compound & symmetry & theory & calculated electronic band gap [eV] \\
\hline
BaSr3Zr4O12 & Amm2 & LAK & 4.2 \\